First-principles data

| formula | space group | case | method | remark | result |
|---|---|---|---|---|---|
| amorphous In-Ga-Zn oxide (In:Ga:Zn = 2:1:3) | - | O atom (neighbours Ga at 1.89 Å (which has 5 O), In at 2.07 Å (5 O), In at 2.13 Å (6 O)), defect-free, quenched sample 4, 1 eV broadening, energy scale calibrated to ZnO's measured peak | r2SCAN with a full core hole | such values missed their lab check; a learned potential made the glass | X-ray absorption onset E_onset at the O K edge (0.25 Mb criterion) 532.12 eV; centroid energy of the O K-edge absorption spectrum between 528 and 548 eV 538.64 eV; location of the 1st of 2 maxima in the O K-edge absorption cross-section 534.3 eV; absorption peak position E_peak at the O K edge (peak 2 of 2) 538.0 eV |
| detachment of acac from BH in BHOC(CH3)(CHC(CH3)(O))* on Rh(100), with both fragments remaining adsorbed | - | acac: acetylacetonate | r2SCAN+rVV10//rev-vdW-DF2 | the same calculation in rev-vdW-DF2 missed its lab check; a bond is so stretched that an adsorbate may be little more than its pieces; a lower path, on which other bonds change too, may exist; the barrier may be far too high, as the path may not begin at the reactant's lowest pose; further bonds break past the saddle | activation energy from the adsorbed reactant 0.91 eV |
| reaction Ru(C2H4)Cp(CO)2* → RuCp(CO)2* + C2H4* on Ru(0001) | - | - | harmonic transition-state theory on rev-vdW-DF2 | this method missed its lab check on barriers; a ligand is bound by another atom than usual; an adsorbate's ring lies on the surface, and has nearly left its metal; the path may rise further; only an estimate, as no saddle converged | log₁₀ of the forward rate constant k_f (s⁻¹) at 200 °C 7.1; log₁₀ of the forward rate constant k_f (s⁻¹) at 300 °C 8.0; log₁₀ of the forward rate constant k_f (s⁻¹) at 400 °C 8.6 |
| Zr* on Al-terminated D023-ZrAl3(110) | - | slab cell with a surface area of 1.47 nm² | rev-vdW-DF2 | not checked against measurements; lies above a mixture of thinner and denser layers in rev-vdW-DF2 | E_form per adsorbate (mean, 2.7 nm⁻², μ_Zr = bulk Zr) 0.39 eV; E_form per adsorbate (mean, 4.1 nm⁻², μ_Zr = bulk Zr) 0.28 eV; E_form per adsorbate (mean, 5.4 nm⁻², μ_Zr = bulk Zr) 0.25 eV; E_form per adsorbate (mean, 6.8 nm⁻², μ_Zr = bulk Zr) 0.23 eV; E_form per adsorbate (mean, 8.2 nm⁻², μ_Zr = bulk Zr) 0.15 eV |
| amorphous Ga-Zn-O with Ga:Zn = 5:1 | - | Ga atom (bonded to 4 O; 3.50 Å from the defect) at an O vacancy holding one H (charge +1; as H on metal; the missing O was bonded to 3 Ga; nearest metals Ga at 1.9 Å, Ga at 2.0 Å, Ga at 2.1 Å, Ga at 3.0 Å and Ga at 3.5 Å) | HSE06 on r2SCAN geometries | such values missed their lab check; a learned potential made the glass | ⁷¹Ga quadrupolar coupling constant C_Q -18.9 MHz |
| cubic boron phosphide | F-43m | Ti solute atom at an B lattice site, coherent TB on (111),, polar rotation twin boundary, defect charge +1, with respect to the same defect in the bulk on the lower-energy side | PBEsol on rescaled r2SCAN geometries (VASP) | not checked against measurements; uncertain by about 0.005 eV from the potential step across the fault | site energy at 1.0 Å from the fault center toward the anion face (hexagonal stacking) 0.180 eV; segregation energy in a cubic-stacked layer 1.6 Å from the fault centre towards the cation face -0.227 eV |
| cubic vanadium carbide | Fm-3m | under [100] uniaxial tensile stress | r²SCAN | past the first instability in r2SCAN | lateral strain ε_lat parallel to [010] at 5% axial extension -0.8 %; lateral strain ε_lat parallel to [010] at 7.5% axial extension -1.2 %; lateral strain ε_lat parallel to [010] at 10% axial extension -1.5 %; lateral strain ε_lat parallel to [010] at 12.5% axial extension -1.8 %; lateral strain ε_lat parallel to [010] at 15% axial extension -2.1 %; lateral strain ε_lat parallel to [010] at 17.5% axial extension -2.4 % |
| hydroxylated anatase TiO2(001) surface (4.7 terminal OH/nm²) | - | C atom (in C4H8O; bonded to 3 H and C) of reacted butanal (turned into C4H9O2 (with OH from the slab, on Ti)), surface coverage 0.78 nm⁻² | HSE06 ΔSCF on r2SCAN+rVV10 geometries | the real surface's full reconstruction is left out; other products may be lower | C 1s binding energy (referenced to the vacuum level of the adsorbate-free surface, calibrated to one measured line) 290.01 eV |
| clean InN(0001)-(2×2) with In adatoms | - | reaction PH3(g) → PH2* + H* (dissociative adsorption; PH2 goes to the In rest atom and H to the In adatom) at an adatom and the nearest rest atom (bare In and bare In), in-plane supercell area 1.30 nm² | RPBE//r2SCAN+rVV10 | not checked against measurements; its electronic state is in doubt | reaction energy with the separated reactants as the zero of energy, to the product -0.59 eV |
| a-InGaZnO (In:Ga:Zn = 1:4:1) | - | Zn atom (bonded to 4 O at 1.91 to 2.01 Å), melt-quench model no. 3, without defects | r2SCAN with semicore states | such values missed their lab check; a learned potential made the glass | C_Q (e²qQ/h) of ⁶⁷Zn -17.1 MHz |
| zinc-blende indium phosphide | - | antisite phosphorus on the indium sublattice paired with an indium-site vacancy, charge 0, spin 1/2, about Cs symmetry, nucleus: P with 4 In at 2.56 to 2.58 Å, 4.07 Å from the atom with the most spin, mean of 2 alike | r2SCAN on HSE06 geometries | a lower, rearranged state exists | local spin population from Voronoi analysis 0.044 electrons |
| gaseous La(NMe2)3 | - | name: tris(dimethylamido)lanthanum | ωB97M-V without VV10//ωB97X-D3(BJ) | not checked against measurements | average static electronic dipole polarizability 23.8 Å³ |
| a-InGaZnO (In:Ga:Zn = 4:1:1) | - | O atom (bonded to 3 In and 1 Ga; 3.29 Å from the defect) at an O vacancy holding one H (charge +1; as H on metal; the missing O was bonded to 2 In, 1 Ga and 1 Zn; nearest metals Ga at 1.9 Å, In at 2.3 Å, Zn at 2.5 Å, In at 2.7 Å and In at 3.9 Å) | LAK on r2SCAN geometries | such values missed their lab check; a learned potential made the glass | nuclear quadrupole coupling constant C_Q of ¹⁷O 2.79 MHz |
| a-InGaZnO (In:Ga:Zn = 2:3:1) | - | O atom (bonded to 1 In and 2 Ga; 2.84 Å from the defect) (the higher in coupling of 2 such) at an O vacancy holding two H (charge 0; as two H on metals; the missing O was bonded to 1 In and 2 Ga; nearest metals Ga at 1.8 Å, In at 2.2 Å, Ga at 2.4 Å, Ga at 3.4 Å and Ga at 3.8 Å) | r²SCAN | such values missed their lab check; a learned potential made the glass | nuclear quadrupole coupling constant C_Q of ¹⁷O 5.42 MHz; quadrupole asymmetry parameter η 0.63 |
| Si3Ge in the P-4m2 structure with 0.521% substitution of Si by Sn (1.9×10²⁰ cm⁻³) | - | ordered alloy, neutral dopants (periodic supercell), site neighbored by 2 Si and 2 Ge, pristine r2SCAN lattice, site symmetry mm2, spin-orbit coupling excluded | r²SCAN | not checked against measurements; another form is close in energy, and other methods may prefer it | conduction band velocity renormalization v/v_undoped at the nominal Fermi level for one electron per dopant (corrected for Brillouin-zone folding) 1; spectral weight of the unfolded conduction band at the hypothetical E_F for n = N_dopant 100 %; fraction of conduction-band weight on tin at the level one electron per dopant would fill to 0.5 %; percentage contribution of the replaced atom to the undoped conduction band, at the level it would fill to if each dopant gave one electron 0.4 % |
| δ-phase ZnCl2(100) | - | reaction Zn(tfac)2* → Zn vacancy + Zn(tfac)2(g) (tfac = trifluoroacetylacetonate) at a top Zn atom (originally bonded to 4 Cl), 1.82 nm² slab cell | RPBE//r2SCAN+rVV10 | not checked against measurements; a state may be metastable | desorption energy of the volatile etch product -0.82 eV |
| a Ga vacancy near the interface of pseudomorphic Al0.5Ga0.5N on GaN(0001) | - | 1.6 Å into the GaN from interface 2, the N face, (000-1), of GaN against Al0.5Ga0.5N, at a site bonded to 4 N | HISS | one site in one model; the defect moves or rebonds away from this site; a broken-symmetry spin state; the same calculation in HSE06 missed its lab check | disproportionation energy U_eff for 2 D^q → D^(q+1) + D^(q−1), q = +1 0.76 eV |
| one Se atom on a suspended h-BN monolayer with a six-atom vacancy formed by removing one ring | - | - | HSE06-D3(BJ) on r2SCAN+rVV10 geometries | barely checked against measurements | E_ads at the preferred site (vs. isolated atom, > 0 if bound) 5.58 eV; energy relative to an adatom on the pristine sheet, at its deepest site -5.10 eV |
| bare InAs(110) | - | surface In atom (bonded to 3 As, and to N of the adsorbate; 0.2 Å below the adsorbate-free surface's top heavy atom) beside the adsorbed product of the step NH3 → NH2* + H* (NH3 dissociates at a bond to H), coverage 0.64 per nm² | PBEsol ΔSCF on r2SCAN+rVV10 geometries | its lab check passed, but had no case like this; the product may have lower forms | ΔBE(In 3d5/2) vs. the substrate peak -0.24 eV |
| clean AlN(10-10) surface | - | O atom (in C12H10Co2O6; bonded to C, and to Al of the surface; O-C 1.19 Å, O-surface Al 2.02 Å) of reacted dicobalt hexacarbonyl tert-butylacetylene (rearranged), surface coverage 0.59 nm⁻² | HSE06 ΔSCF on r2SCAN+rVV10 geometries | not checked against measurements; other products may be lower; less sure, as electrons probably drifted into a level that the hole pulls down | core-level O 1s binding-energy shift (relative to O bonded to C in gaseous CCTBA) -0.74 eV |
| interstitial Si near the interface of Si4O5N2 on Si(001) | - | 1.2 Å into the Si from interface 1, bonded to 1 N + 1 O + 1 Si at charge +2, bonded to 1 N + 3 Si at charge 0 | HSE | one site in one model | spin-only total magnetic moment of the supercell, charge state 0 0.00 Bohr magnetons; nearest-neighbor distance of the Si atom, to N, charge state 0 1.755 Å; atomic charge of Si in the intrinsic atomic orbital basis, charge state 0 0.32 e |
| clean Ti(0001) surface | - | O atom (in C2H3O; bonded to C, and to 3 Ti of the surface) of reacted acetic acid (split into C2H3O (on Ti) and OH (on Ti)), surface coverage 0.84 nm⁻² | r2SCAN on r2SCAN+rVV10 geometries | other products may be lower | Q_Bader of O (ground state) -1.27 e; Bader atomic charge q(O) in the core-hole final state, hole charge counted -0.80 e; ΔN_Bader of the adsorbate (core-hole state minus ground state, overestimates charge transfer) 0.61 |
| SiO2(101) (α-cristobalite, 4.9 single silanols/nm²) | - | band of the C-C stretch of CH3 bonded to C (mixed with the rock of CH3 bonded to C; skeletal bend at C bonded to three C and O; the higher in wavenumber of 2 such; 2 modes per cell) at the reacting site after the step O-HfCl3* + tBuOH → O-HfCl2(OtBu)* + HCl (earlier: HfCl4 binds at O-H and loses Cl as HCl), 1.6 nm² per periodic cell | r2SCAN+rVV10 | not checked against measurements; the product may have lower forms | IR intensity per cell with the field normal to the surface 8.8 km/mol |
| the aqueous cleavage of the Si-C bond of SiF3-CH2NH2 (a cluster model of a low-k film, as made or after a plasma) by water | - | 3 further explicit waters, in pure water, associative path | DLPNO-CCSD(T)/CBS//B3LYP-D4 plus ωB97M-V/SMD solvation | this method missed its lab check | Gibbs energy ΔG of the post-reactive complex relative to the reactants at infinite separation (25 °C) -158.7 kJ/mol |
| hydroxylated monoclinic HfO2(-111), with 2.3 terminal OH and 2.3 bridging OH per nm² | - | band of the bend of OH bonded to two Hf (the lower in wavenumber of 2 such; one mode per cell) at the reacting site before the step O-H* + GaEt3 → O-GaEt2* + C2H6, 1.3 nm² cell | rev-vdW-DF2 | such values missed their lab check in r2SCAN+rVV10 | wave number (harmonic) 947 cm^-1 |
| aqueous H3PO4 attack breaking the Si-O bond of Si(CH2OH)(OH)2-OSiH3 (cluster model of a low-k dielectric film or a silane monolayer) | - | 3 added explicit waters, c(etchant) = 1 mol/L, along the associative path | r2SCAN-D4/SMD//B3LYP-D4 | this method missed its lab check | Gibbs free energy of activation ΔG‡ at 25 °C for the greatest climb from the reactants or any previously reached minimum 57.3 kJ/mol; log₁₀(k_TST/s⁻¹) per bond (25 °C, [etchant] = 1 M) 2.8 |
| anatase-phase TiO2 in which 1 Zn and 1 W replace Ti atoms in a cell of 16 formula units | - | lowest-energy atomic arrangement found, Pmm2 after optimization at zero stress, referred to ideal anatase axes a ≤ b | r2SCAN+rVV10 | not checked against measurements; includes local shifts around the defects | mean Ti polar displacement ⟨u_a⟩ 0.000 Å; average Ti polar off-centering along b 0.000 Å; c component of the average Ti polar displacement 0.007 Å; P_ion (formal charges) 1.8 μC/cm2 |
| hexagonal gallium nitride | - | magnesium at the gallium position paired with scandium at the gallium position, charge -1, atom: N with 2 Ga at 1.90 Å, 1 Mg at 2.03 Å and 1 Sc at 2.03 Å, 2.0 Å from the defect | r²SCAN | - | QTAIM atomic charge of N in the ground state -1.77 e; Δq_Bader(N) relative to the pristine bulk -0.16 e |
| rearranged form of amorphous Si3N4 with F and NH | - | one impact of a neutral 25 eV Ne atom, incident along the normal, aimed at a point 0.1 Å from the highest Si atom, on a line that passes 0.69 Å from F 0.6 Å above the top and 0.10 Å from Si 0.8 Å below the top, slab at 0 K | r2SCAN molecular dynamics | not checked against measurements; one trajectory, not a mean; a learned potential made the glass | broken-bond count in the slab among the atoms that remain, after relaxation 2; new-bond count of the slab between retained atoms, after relaxing 1 |
| (110) surface of CuCl | - | reaction Cu(SCH3)* → Cu vacancy + Cu(SCH3)(g) at a top Cu atom (originally bonded to 3 Cl), 1.60 nm² slab cell | r2SCAN+rVV10 | not checked against measurements; the whole slab distorted, so it may not be the real surface | desorption energy of the volatile etch product 3.85 eV |
| bulk SnO2 | P42/mnm | etch reaction SnO2(s) + 4 CF3COOH(g) → Sn(CF3COO)4(g) + 2 H2O(g) | RPBE//r2SCAN+rVV10 | only r2SCAN+rVV10 has a lab check's verdict | ΔE_overall per atom removed 0.18 eV |
| Ga2O3 (amorphous) | - | Ga atom (bonded to 5 O at 1.83 to 2.22 Å), melt-quench model no. 8, without defects | r2SCAN with semicore states | such values missed their lab check; a learned potential made the glass | ⁷¹Ga quadrupolar coupling constant C_Q 23.3 MHz |